DFT results

Task: estimate the r²SCAN with semicore states result for an O atom (bonded to 2 In, 1 Ga and 1 Zn at 1.89 to 2.24 Å) in amorphous phase of InGaZnO4 (3 K/ps quench) (defect-free, quenched sample 8) (remark: such values missed their lab check; a learned potential made the glass).
Answer: ¹⁷O quadrupolar coupling constant C_Q -1.96 MHz

Q: What does r²SCAN with semicore states give for an O atom (bonded to 1 In and 2 Ga at 1.80 to 2.10 Å) in a-InGaZnO (In:Ga:Zn = 2:2:1) (defect-free, quenched sample 3) (remark: such values missed their lab check; a learned potential made the glass)?
A: The ¹⁷O quadrupolar coupling constant C_Q is 4.89 MHz.

Q: What does LAK on r²SCAN geometries give for an O atom (bonded to 3 In and 1 Zn; 1.74 Å from the defect) at an O vacancy (charge 0; the missing O was bonded to 4 In; nearest metals In at 1.7 Å, In at 1.9 Å, In at 2.1 Å, In at 2.6 Å and Zn at 3.2 Å) in a-InGaZnO (In:Ga:Zn = 5:1:3) (remark: such values missed their lab check; a learned potential made the glass; it may ionize in a larger cell; the sign means little, as η is near 1)?
A: The ¹⁷O quadrupolar coupling constant C_Q is -2.58 MHz.

Q: What does LAK on r²SCAN geometries give for an O atom (bonded to 1 In and 3 Zn; 3.33 Å from the defect) at an O vacancy (charge 0; the missing O was bonded to 3 In and 1 Zn; nearest metals Zn at 1.8 Å, In at 2.0 Å, In at 2.5 Å, In at 2.7 Å and Zn at 2.8 Å) in amorphous In-Zn oxide (In:Zn = 1:1) (remark: such values missed their lab check; a learned potential made the glass; the sign means little, as η is near 1)?
A: The ¹⁷O quadrupolar coupling constant C_Q is -1.40 MHz.

Q: What does HSE06 on r²SCAN geometries give for an O atom (bonded to 2 In and 1 Ga; 2.56 Å from the defect) at an O vacancy (charge 0; the missing O was bonded to 1 In and 3 Ga; nearest metals In at 1.5 Å, Ga at 1.6 Å, Ga at 2.7 Å, Ga at 2.7 Å and Ga at 3.1 Å) in amorphous In-Ga-O with In:Ga = 1:1 (remark: such values missed their lab check; a learned potential made the glass; includes a lasting rearrangement of the glass)?
A: The ¹⁷O quadrupolar coupling constant C_Q is 6.10 MHz.

Q: What does r2SCAN give for an O atom (bonded to 2 In and 1 Ga at 1.87 to 2.13 Å) in a-InGaZnO (In:Ga:Zn = 2:1:1) (defect-free, quenched sample 1) (remark: such values missed their lab check; a learned potential made the glass)?
A: The ¹⁷O quadrupolar coupling constant C_Q is 2.21 MHz and the asymmetry parameter η of the electric field gradient tensor is 0.83.

Task: estimate the LAK on r²SCAN geometries result for an O atom (bonded to 2 In and 1 Ga at 1.87 to 2.31 Å) in a-InGaZnO (In:Ga:Zn = 10:1:1) (defect-free, quenched sample 4) (remark: such values missed their lab check; a learned potential made the glass).
Answer: ¹⁷O quadrupolar coupling constant C_Q 4.64 MHz

Task: estimate the HSE06 on r²SCAN geometries result for an O atom (bonded to 2 In and 2 Zn; 3.59 Å from the defect) at interstitial H (charge -1; as H on metal; nearest metals Zn at 1.8 Å, In at 1.9 Å, Zn at 2.8 Å, Ga at 3.0 Å and Zn at 3.2 Å) in a-InGaZnO (In:Ga:Zn = 1:2:1) (remark: such values missed their lab check; a learned potential made the glass; usually not the lowest form at this charge; includes a lasting rearrangement of the glass).
Answer: ¹⁷O quadrupolar coupling constant C_Q -1.72 MHz